{"compound": "Mg2SiO4", "space_group": "Fd-3m", "method": "LDA", "calculated energy gap [eV]": 4.87, "experiment": "Mg2SiO4 (forsterite, Pnma): band gap = 8.8 eV (298 K, approximate value)"}
{"compound": "InGaAlN3", "space_group": "Cm", "system": "Cm order with 57% unlike pairs", "method": "PBEsol", "volume per atom [Å³/atom]": 12.3}
{"compound": "Pb2HfRuO6", "space_group": "P4/mmm", "method": "PBEsol", "formation energy per atom [eV atom⁻¹]": -1.81}
{"compound": "Fe8Nd3P8Pr", "space_group": "P4/mmm, No. 123", "method": "PBE", "volume per atom [Å³/atom]": 15.2}
{"compound": "NaCl-type stannous selenide", "method": "LDA", "polycrystalline shear modulus in the Voigt-Reuss-Hill approximation [GPa]": 34.94, "VRH Young's modulus [GPa]": 87.95, "C11 [GPa]": 160.6, "C12 [GPa]": 10.80, "C44 [GPa]": 19.79, "Poisson's ratio from the Hill-averaged bulk and shear moduli": 0.259, "experiment": "SnSe (Pnma): shear modulus = 9.7 GPa (ultrasonic pulse echo), Young's modulus = 26.4 GPa (ultrasonic pulse echo), Poisson's ratio = 0.37 (ultrasonic pulse echo)"}
{"compound": "niobium monophosphide", "space_group": "I41md, No. 109", "method": "CHGNet 0.3.0 (machine-learned potential)", "volume per atom [Å³/atom]": 16.2}
{"compound": "MoSeTe", "space_group": "R3m, No. 160", "method": "LDA", "volume per atom [Å³/atom]": 21.7}
{"compound": "BrPSn", "space_group": "P3m1, No. 156", "system": "at a pressure of 1 GPa", "method": "r²SCAN+rVV10", "calculated minimum vertical band gap [eV]": 1.377}
{"compound": "Hf2PtS5Se", "system": "nanosheet, uniaxial strain of -1% in the sheet plane, transverse to the shortest primitive vector", "method": "HSE06@PBE", "remark": "doubtful: the result may have an error that comes from the set-up or the analysis", "calculated minimum vertical band gap [eV]": 2.121}
{"compound": "antifluorite dilithium telluride", "system": "+1.5% [001] uniaxial strain", "method": "PBEsol+D3(BJ)", "strain-induced change in total energy [meV/atom]": 0.587, "uniaxial stress σ (positive in tension) [GPa]": 0.581}
{"compound": "indium(II) sulfide", "space_group": "C2/m, No. 12", "system": "(010) plane strained biaxially by +3%, remaining dimensions unchanged", "method": "GW (G₀W₀@PBE)", "calculated energy gap [eV]": 1.20, "experiment": "unstrained InS (β, orthorhombic, Pnnm): band gap = 2.07 eV (indirect)"}
{"compound": "FH3HgMg", "space_group": "Amm2, No. 38", "system": "at a pressure of 4 GPa", "method": "PBEsol", "volume per atom [Å³/atom]": 11.0}